First-principles data

- NiRuMo2 in I4/mmm, #139: r²SCAN a-axis lattice constant 3.802 Å, unit cell dimension c 7.599 Å, calculated density 10.63 g/cm³, nearest-neighbor distance averaged over all atoms 2.688 Å, shortest interatomic distance d_min 2.688 Å
- Fe5GaGe2 in I4/mmm, neutral Ge-on-Ga antisite, 32-atom cell: PBEsol mean outward displacement of first-shell atoms from the defect site -0.027 Å, largest displacement magnitude among host-lattice atoms 0.028 Å
- Sn2CaSe3 in C2/m, #12: r²SCAN+rVV10 E_f -1.0 eV/atom
- CoAuK2O4 in Amm2, #38: HSE06 maximum site-projected spin moment 1.744 Bohr magnetons
- Cu3SrGe2 (100) in C2/m, #12, 7.1 Å thick layer: PBEsol work function 3.7 eV
- Ca5Ge3H in Fmmm, #69: r²SCAN a-axis lattice constant 10.92 Å, cell parameter along the b axis 10.92 Å, unit cell dimension c 14.43 Å
- Ir2Co2NiAl5, (110) film, about 8 Å thick ({101} on the underlying tetragonal axes): vdW-DF3-opt2 work function 4.7 eV
- HoTiGe in P4/nmm, (001) surface, 7.6 Å film: r²SCAN (remark: doubtful: the cell isn't fully relaxed) specific surface energy 0.8 J m-2